At the optB88-vdW//rev-vdW-DF2 level, the reaction HCl* → Cl* + H* on Al/Rh-terminated RhAl(110) precovered with 7.9 P per nm² (1.01 nm² cell) (remark: the same calculation in rev-vdW-DF2 missed its lab check on clean surfaces' barriers; the layer has a lower arrangement that the search missed; the surface itself rearranges; the search may have missed a lower arrangement of the layer) shows an intrinsic activation energy of the surface step, from the adsorbed reactant of 0.02 eV and an energy of the activated complex relative to the reactant in the gas phase of -0.41 eV. According to optB88-vdW//rev-vdW-DF2, Ir(100): cyclo[CH(CH₃)CH₂CH₂CH₂CH₂]* → cyclo[C(CH₃)CH₂CH₂CH₂CH₂]* + H* (remark: the same calculation in rev-vdW-DF2 missed its lab check) has an intrinsic activation energy of the surface step, from the adsorbed reactant of 0.68 eV and an energy of the activated complex relative to the reactant in the gas phase of -0.23 eV. At the rev-vdW-DF2//r2SCAN+rVV10 level, the reaction CH3* + H* → CH4(g) (recombinative desorption) at the two atoms of the upper terrace's last dimer (Si-CH3 and Si-H) on otherwise clean Si(001)-2×1 with rebonded SB steps (4.73 nm² cell) (remark: not checked against measurements; its electronic state is in doubt; other bonds change too; the steps were kept buckled, though a level form with spins is lower in some methods) shows an energy of desorption of the gaseous product of 0.05 eV. According to HSE06, the Cd_Ga defect in β-Ga₂O₃ in C2/m (minimum-energy configuration at every charge state) (remark: not checked against measurements) has a hydrostatic strain-induced shift in formation energy for charge state q = -1 at ΔV/V = -1.5%, with E_F at the valence band maximum of 199 meV, a hydrostatic strain-induced shift in formation energy for charge state q = -1 at ΔV/V = +1.5%, with E_F at the valence band maximum of -197 meV, an E_form(ε_biax = -2%) − E_form(ε_biax = 0), (001) plane, q = -1, E_F = E_V of 398 meV, an E_form(ε_biax = +2%) − E_form(ε_biax = 0), (001) plane, q = -1, E_F = E_V of -523 meV, a formation energy relative to the unstrained crystal at -1% strain under [100] uniaxial stress, charge -1, Fermi energy at the valence band edge of 44 meV and a formation energy relative to the unstrained crystal at +1% strain under [100] uniaxial stress, charge -1, Fermi energy at the valence band edge of -47 meV. At the rev-vdW-DF2//r2SCAN+rVV10 level, the reaction Mg* + 2 F* + 2 HI(g) → Mg vacancy + MgI2(g) + 2 HF(g) at a top Mg atom (originally bonded to 5 F) on MgF2(110) (1.58 nm² cell) (remark: r2SCAN+rVV10 missed its lab check on which materials etch) shows an overall reaction energy per atom removed of 5.06 eV. According to r2SCAN with semicore states, an In atom (bonded to 6 O at 2.11 to 2.31 Å) in non-crystalline In-Ga oxide of metal composition In:Ga = 2:1 (non-defective cell, melt-quench realization 5) (remark: such values missed their lab check, which had only other elements; a learned potential made the glass) has a ¹¹⁵In quadrupole coupling C_Q (eQV_zz/h) of 189 MHz. At the transition-state theory on RPBE with r2SCAN+rVV10's prefactor level, a single Pt adatom at a close-packed step of W(110) (remark: the same calculation in r2SCAN+rVV10 missed its lab check on barriers) shows an interlayer mass-transport rate per path, hopping mechanism, downward, at 25 °C of 2900 s⁻¹, an interlayer mass-transport rate per path, hopping mechanism, downward, at 100 °C of 140000 s⁻¹, an interlayer mass-transport rate per path, hopping mechanism, downward, at 250 °C of 1.2e+07 s⁻¹ and an interlayer mass-transport rate per path, hopping mechanism, downward, at 400 °C of 1.4e+08 s⁻¹. According to r2SCAN+rVV10, GaN(101̄0) from a bare start, with 4.1 N per nm² substituted, each by 3 Br (surface area of 0.99 nm² per cell) (remark: a rebuilt layer, which a real surface needn't reach) has a surface-modification-induced change in vacuum level relative to the electrostatic potential at the slab center of 1.16 eV. According to HSE06-D3(BJ)//r2SCAN+rVV10, the ligand transfer O* + Hacnac → O-H* + acnac* (acnac = 4-iminopent-2-en-2-olate), which hands acnac to a top Hf atom (originally bonded to 6 O) on bare monoclinic HfO2(-111) (1.31 nm² cell) (remark: not checked against measurements) has an energy of adsorption before the reaction step (negative if bound) of -2.20 eV, an E(product) − E(separated reactants) of -2.31 eV and a ΔE_rxn from separated reactants to product, lowest-energy surface structure found of -2.61 eV. At the harmonic transition-state theory on optB88-vdW//rev-vdW-DF2 level, the Al(N(CH₃)₂)3* → Al(N(CH₃)₂)2* + N(CH₃)₂* step on RuAl(100), Al-terminated, with a preadsorbed Cl layer of 5.0 atoms nm⁻² (in-plane cell area 1.61 nm²) (remark: the same calculation in rev-vdW-DF2 missed its lab check on clean surfaces' barriers; the layer rearranges into a higher form than its reference, and a lower one may exist; any barrier to entering the layer is left out; may be too fast, as any rise to the separated fragments isn't counted) shows a log10 of the reactive uptake coefficient at 300 °C, excluding site blocking by the layer of 0.0. According to HSE06, interstitial F in amorphous Ga-Zn oxide (Ga:Zn = 1:2) (at a site where it rests at charge -1 as a fluoride ion, with F bonded to Ga at 1.96 Å, Zn at 2.05 Å, Zn at 2.42 Å, Fermi level at the conduction band minimum, against ½F2) (remark: a learned potential made the glass; not checked against measurements; one site in one model) has an E^f (q = -1) of -3.22 eV. According to ωB97M-V/C-PCM//B3LYP-D4, the aqueous reaction of HF₂⁻ and NH₄⁺ with SiF₃-NHSiH₃ (a model cluster for Si3N4) that breaks the Si–N bond (3 extra explicit H2O, [preassociated etchant] = 1 M, associative mechanism) (remark: this method missed its lab check; in ωB97M-V/SMD it lies below a neighboring minimum, so is no barrier from that side) has a Gibbs energy ΔG of transition state 3 (silicon–oxygen bond formation) at 25 °C with respect to the reactants at infinite separation of -0.6 kJ mol⁻¹. At the r2SCAN+rVV10//rev-vdW-DF2 level, CH₃CH₂CHC* → CH₃CHCHC* + H* on Al/Cu-terminated θ-CuAl₂(101) (remark: not checked against measurements) shows a reaction energy with each species adsorbed separately of 0.10 eV. According to HSE06-D3(BJ)//r2SCAN+rVV10, the reaction (O)2Ta(NMe2)3* + H2O → (O)2Ta(NMe2)2(OH)* + HNMe2 (co-reactant's ligand exchange; following O-H* + Ta(NMe2)5 → O-Ta(NMe2)4* + HNMe2 and then O-H* + O-Ta(NMe2)4* → (O)2Ta(NMe2)3* + HNMe2; the grafted Ta is bonded to two O of the surface) on amorphous SiO2 with 4.1 OH per nm² (1.45 nm² cell) (remark: one patch of a glass that a learned potential made) has a post-reaction slab LUMO (vs. vacuum, any volatile product removed) of -1.63 eV. According to LAK on r2SCAN geometries, an O atom (bonded to 2 In and 2 Zn; 2.43 Å from the defect) at an O vacancy (charge +2; the missing O was bonded to 2 In and 2 Zn; nearest metals In at 2.1 Å, In at 2.2 Å, Zn at 2.4 Å, Zn at 2.7 Å and Zn at 3.3 Å) in non-crystalline In-Zn oxide of metal composition In:Zn = 1:1 (remark: such values missed their lab check; a learned potential made the glass) has a ¹⁷O C_Q of 2.13 MHz. At the r2SCAN level, Zn2SnO4 (P4122) with Ge on 6.25% of the Sn sites (7.7×10²⁰ cm⁻³) (periodic array of neutral dopants, at the undoped r2SCAN lattice, no spin-orbit coupling) (remark: not checked against measurements) shows a no. of free carriers per dopant (host conduction or valence band) of 0.00. At the HSE06 level, the Na_Al defect in tetragonal ordered Ga₀.₅Al₀.₅Sb in P4̄m2 (atomically ordered alloy) shows a closest sodium–antimony distance, charge state 0 of 2.85 Å, a Na off-site displacement, q = 0 of 0.57 Å, a closest sodium–antimony distance, charge state -1 of 2.83 Å, a Na off-site displacement, q = -1 of 0.22 Å, a closest sodium–antimony distance, charge state -2 of 2.79 Å and a Na off-site displacement, q = -2 of 0.01 Å. According to PBEsol ΔSCF on r2SCAN+rVV10 geometries, a Si atom (in C4H13N2Si; bonded to H and 2 N, and to O of the surface) of the adsorbed product of the step O-H* + SiH(NMe2)3 → O-SiH(NMe2)2* + HNMe2 on OH-terminated anatase TiO₂(001) (4.7 terminal OH nm⁻²) (θ = 0.78 nm⁻²) (remark: its lab check passed, but had no case like this; the real surface's full reconstruction is left out; the product may have lower forms) has a Si 2p3/2 core-level binding energy (CLBE, from the surface's pre-adsorption vacuum level, aligned to one measured peak) of 106.71 eV. At the PBE0-D3(BJ) on r2SCAN+rVV10 geometries level, the reaction Si-H + H2 → Si-H + H2 of one molecule with one Si-H bond in Si-rich a-SiN:H with 13 at.% H (Si₅₂N₅₆H₁₆ model) (at a representative 1.46 Å bond, Si site with 1 H, 2 N and 1 Si, departing H bonded to 1 Si) (remark: the glass is a bond-switching model) shows a computed band gap E_g at Γ of the pristine host (no molecule present) of 3.99 eV, a computed Γ-point band gap of the supercell in the pre-reaction complex of 4.03 eV, a computed HOMO–LUMO gap of the transition-state cell at Γ of 3.98 eV and a computed E_g(Γ) of the product cell of 4.00 eV. At the binary-encounter-Bethe (BEB) theory on G0W0 levels//ωB97X-D3(BJ) level, gaseous ReO3Br (name: bromotrioxorhenium) (remark: not checked against measurements) shows a maximum total electron ionization cross section σ_max of 12.2 Å² and an electron kinetic energy at the ionisation cross-section peak (E_peak) of 86 eV. At the r2SCAN level, the C_O defect in rutile SnO₂ (magnetic moment 0 μB in charge state +4 and 1 μB in charge state +3, metastable configuration in charge states +4 and +3) (remark: it has rearranged away from the named sites; one charge is never the lowest (negative U); the same atoms are lower as another defect; such barriers missed their lab check, and real ones can be far lower) shows a classical barrier for hole capture at charge state +3 (configuration-coordinate diagram) of 0.02 eV. According to harmonic transition-state theory on optB88-vdW//rev-vdW-DF2, the reaction CH3CH(CH3)NCHCHNC(CH2)CH3* → CH3CH(CH3)NCH* + CH3C(CH2)NCH* on Ni/Si-terminated NiSi(010) (axes b < a < c) (remark: the same calculation in rev-vdW-DF2 missed its lab check on barriers; the saddle has no imaginary mode on a rigid slab) has a log10 k_fwd (s⁻¹) at 200 °C of -0.6, a log10 k_fwd (s⁻¹) at 300 °C of 1.8, a log10 k_fwd (s⁻¹) at 400 °C of 3.5, a lg(k_rev/s⁻¹) at 300 °C, site-normalised, unit coverages of 0.2 and a reactive sticking coefficient at 300 °C (log10) of 0.0. According to optB88-vdW//rev-vdW-DF2, Al(CH₃)₂Cl* → Al(CH₃)Cl* + CH₃* over IrAl(110) terminated by Al and Ir, CH₃ precoverage 7.8 nm⁻² (in-plane cell area 1.02 nm²) (remark: the same calculation in rev-vdW-DF2 missed its lab check on clean surfaces' barriers; the barrier may be too high, as the path starts above the reactants' lowest state; a structure isn't fully relaxed; it binds differently on the clean surface; the clean surface's value is doubtful) has a change in apparent activation energy relative to the clean surface, both measured from the gas phase of 3.66 eV. According to r2SCAN+rVV10, antipolar orthorhombic (Pbca) ZrO2 with Ga on 6.25% of the cation sites and compensating vacancies on 1.56% of the O sites (clamped to the polar phase's (001) plane at +1% biaxial strain, in its own lowest orientation, one quasi-random Zr30Ga2O63 cell) has an effective coordination number of Ga of 4.9, an average first-shell bond length of Ga of 1.985 Å, an effective coordination number of Zr of 6.7, an average first-shell bond length of Zr of 2.151 Å, an effective coordination number of O of 3.4 and an average first-shell bond length of O of 2.138 Å.